DFT results

SrMoF6 (space group I4/m), -2% uniaxial strain along [110]; DFT (PBEsol) (remark: without LO-TO splitting); maximum zone-center phonon frequency (no LO-TO splitting) 634 cm⁻¹
BiNb2V (space group P4/mmm); r²SCAN+SOC; electronic density of states near the Fermi level (within about 0.4 eV) 0.665 states/eV per atom
Pb4Se3Te (space group Pmmm); r2SCAN meta-GGA; length of lattice vector a 4.430 angstrom; lattice parameter b 6.286 angstrom; unit-cell parameter c 8.865 angstrom; density 8.027 g/cm³; mean nearest-neighbor separation 3.102 angstrom
Na2O2Pt (space group P-3m1); RPA@r²SCAN (remark: doubtful: it includes the strain energy of another functional's geometry); ΔEf -0.63 eV per atom
BaNiBiO6 (space group P312); TM; ΔEf -1.24 eV per atom
Ga4HgP4S (space group R3m); AM05; effective mass of electrons 0.11 m_e
KNaPRb (space group P6_3mc); rVV10; average volume per atom 32.3 Å^3/atom
Ca2MnO3 (space group Immm), cell parameters taken from Ca2CuO3; HSE06 hybrid DFT; electronic density of states near the Fermi level (within about 0.2 eV) 0.075 states/eV per atom; spin polarization around the Fermi energy 8.82 %; highest spin magnetic moment among all atomic sites 3.294 Bohr magnetons
CaAuSb (space group P63mc); BEEF-vdW; ΔEf -0.78 eV per atom
Br2OOs (space group Immm), cell parameters taken from OsOCl2; r²SCAN+rVV10; electronic density of states near the Fermi level (within about 0.2 eV) 0.226 states/eV per atom; avg. Fermi velocity vF 7.939 10⁵ m/s
Fr2H6Pd (space group Fm-3m), P = 3 GPa; DFT (PBEsol); static k value 5.6
Rb2NaIrCl6 (space group Fm-3m); DFT-LDA; extraordinary minus ordinary refractive index 0.000